First-principles data

compound & space group & theory & remark & energy of mixing ΔE_mix (reference states: Ti2MoPt and Ta2MoPt, both in space group P4/mmm) [meV atom⁻¹] \\
\hline
tetragonal Ta3TiMo2Pt2 & #107 & EAM (force field) & doubtful: the cell and its end members may not have kept one structure & 8.538 \\